Calculated properties

When the acid (H3O⁺) hydrolysis of the Hf–O bond of the Hf silicate cluster model Hf(OSiH3)2(OH)–OSiH3 in water (1 M etchant, +3 explicit H2O, hydrolytic cleavage) is calculated with r2SCAN-D4/SMD//B3LYP-D4 (remark: this method missed its lab check; the change with temperature is unreliable; the metal has fewer neighbors than in many solids, so may react far more easily than its film; the metal may hold too few waters; ωB97M-V's barriers on metals are below measured ones; forms with a further bridge, which can be much lower, were left out), the base-10 logarithm of the per-bond Eyring rate in s⁻¹ at 80 °C and an etchant concentration of 1 mol L⁻¹ is 3.8 and the base-10 logarithm of the per-bond Eyring rate in s⁻¹ at 160 °C and an etchant concentration of 1 mol L⁻¹ is 5.4. When V_O–N complex near the a-La2O3/a-SiO2 interface (0.5 Å into the a-La2O3 from interface 1) is calculated with HISS (remark: one site in one model; the glass itself may hold the carrier; includes a wider rearrangement of the stack; the same calculation in HSE06 missed its lab check), the +3/+2 CTL referenced to the VBM of amorphous La2O3 is 0.55 eV. We ran transition-state theory with Eckart tunneling on ωB97M-V//ωB97X-D3(BJ) on the protonolysis reaction Mo(CH2CHCH2)4(g) + HCl(g) → Mo(CH2CHCH2)3Cl(g) + CH3CHCH2(g) (remark: this method missed its lab check on rates) and found that its log10 of the per-collision reaction probability at 100 °C in the high-pressure limit is -15.6, its log10 of the per-collision reaction probability at 200 °C in the high-pressure limit is -13.1, its log10 of the per-collision reaction probability at 300 °C in the high-pressure limit is -11.4 and its log10 of the per-collision reaction probability at 400 °C in the high-pressure limit is -10.2. We ran HSE06 on a technetium atom occupying a zirconium lattice site (TcZr) in monoclinic zirconia (charge +1, spin 1, about C1 symmetry, nucleus: O with 1 Tc at 2.00 Å and 2 Zr at 2.10 to 2.11 Å, 2.0 Å from the atom with the most spin) and found that its p-projected spin magnetization within the atom's PAW sphere is 0.015 electrons. When gaseous BMe(PH3) (name: methyl(phosphine)boron) is calculated with binary-encounter-Bethe (BEB) theory on G0W0 levels//ωB97X-D3(BJ) (remark: not checked against measurements; a ground state's spin is unsure), the ⟨σ_ion v⟩ for Maxwellian electrons at kT_e = 2 eV is 1.2e-15 m³/s, the ⟨σ_ion v⟩ for Maxwellian electrons at kT_e = 3 eV is 5.5e-15 m³/s, the ⟨σ_ion v⟩ for Maxwellian electrons at kT_e = 5 eV is 2.4e-14 m³/s and the ⟨σ_ion v⟩ for Maxwellian electrons at kT_e = 10 eV is 9.8e-14 m³/s. When [Ce(C5H7NO4)(H2O)5]+ in water (square antiprismatic, doublet, ligand bound by 1 amine N and 2 carboxyl O; ligand, in any protonation state: L-glutamate) is calculated with B3LYP-D4/C-PCM with no outer waters, the bond distance from cerium to the nearest carboxyl oxygen of the ligand is 2.413 angstrom, the longest Ce–O coordination bond length to a carboxyl donor atom is 2.424 angstrom, the length of the bond between Ce and the amine N of the ligand is 2.668 angstrom, the shortest cerium–water bond length is 2.593 angstrom and the longest Ce–O(aqua) distance is 2.629 angstrom. When an O atom (neighbours Ga at 1.84 Å (which has 4 O), Ga at 1.85 Å (4 O), Ga at 2.11 Å (6 O); 3.77 Å from the defect) at an O vacancy (charge +2; the missing O was bonded to 3 Ga; nearest metals Ga at 1.6 Å, Ga at 2.5 Å, Ga at 2.7 Å, Ga at 3.2 Å and Ga at 3.3 Å) in am-Ga2O3 (broadened by 1 eV, energy scale aligned to the experimental peak of ZnO) is calculated with r2SCAN with half a core hole (remark: not checked against measurements; a learned potential made the glass), the X-ray absorption cross-section σ at O K-edge peak 1 of 2 is 1.15 Mb and the O K-edge XANES peak height (absolute cross section, 2nd of 2 peaks) is 1.08 Mb. We ran r2SCAN-D4/SMD//B3LYP-D4 with no outer waters on the aqueous conversion of [Pb(C3H3O4)(H2O)3]⁺ (roughly square pyramidal, singlet, ligand bound by 2 carboxyl O, protonated at carboxyl O) to [Pb(C3H3O4)(H2O)5]⁺ (capped trigonal prismatic, singlet, ligand bound by 2 carboxyl O, protonated at carboxyl O) (balanced by liquid water; ligand, in any protonation state: malonate) (remark: not checked against measurements) and found that its Gibbs energy change under standard-state conditions at 25 °C is 5.7 kJ mol⁻¹. We ran harmonic transition-state theory on optB88-vdW//rev-vdW-DF2 on the reaction Hf(N(CH3)2)4(NH)* → Hf(N(CH3)2)3(NH)* + N(CH3)2* on Hf/N-terminated HfN(100) (remark: the same calculation in rev-vdW-DF2 missed its lab check on barriers) and found that its 200 °C forward rate constant, log10(k/s⁻¹) is 7.0, its 300 °C forward rate constant, log10(k/s⁻¹) is 8.1, its 400 °C forward rate constant, log10(k/s⁻¹) is 8.9 and its log10 of the site-normalized backward rate constant in s⁻¹ at unit coverages, 300 °C is 2.5. We ran PBEsol on r2SCAN geometries on Nb migration by the vacancy mechanism in W in Pm-3n (on W's site, paired with a vacancy of W) (remark: not checked against measurements) and found that its migration energy along [100] is 3.04 eV, its upper-bound activation energy for migration in three dimensions is 3.24 eV, its E_saddle,max (solute hops) − E_min (solute–vacancy pair) is 0.88 eV and its solute–vacancy binding energy (positive = attractive) is 0.13 eV. When the 180° domain wall on (10-10) in wurtzite AgI (the zigzag inversion boundary IDB*, at -3% biaxial strain across the polar axis) is calculated with r²SCAN (remark: not checked against measurements; the functionals may have ended in unlike forms of the wall; a lower form on the path isn't counted), the σ_DW is -19.1 mJ/m². We ran r2SCAN molecular dynamics on the recoil ejection of F from the surface of silicon (100) (clean p(2×2) asymmetric-dimer starting surface, HF uptake 6.8 nm⁻²) (T = 0 K, cell area A = 1.18 nm², outward recoil ⊥ surface, outermost F bound to 1 surface Si) (remark: this method missed its lab check on differences between elements' cohesive energies; from the kinematics of one elastic head-on hit from behind, so not a sputtering threshold) and found that its binary-collision lower limit on the He ion energy needed for the threshold recoil is 12.3 eV, its binary-collision lower limit on the Ne ion energy needed for the threshold recoil is 7.09 eV, its binary-collision lower limit on the Ar ion energy needed for the threshold recoil is 8.11 eV, its binary-collision lower limit on the Kr ion energy needed for the threshold recoil is 11.8 eV, its binary-collision lower limit on the Xe ion energy needed for the threshold recoil is 16.0 eV and its minimum incident electron energy to transfer the threshold recoil energy is 58.1 keV.